Computed values

Compound; Symmetry; Theory; Remark; Enthalpy of mixing ΔH_mix from the I-43m end members La3Cu4Al4 and La3Cu4In4 [meV/atom]
Al3Cu4InLa3; No. 160; r2SCAN; doubtful: it includes the strain energy of another functional's geometry; 2.704